Calculated properties

Q: What does rev-vdW-DF2 give for trisilylamine adsorbed on bare Mo(110) (coverage 0.89 per nm², intact) (remark: partly dissociated, with a bond stretched by over 18%; at best metastable, as a reacted form is lower in r2SCAN+rVV10)?
A: The minimum Si-Mo distance between adsorbate Si and surface Mo is 2.53 Å.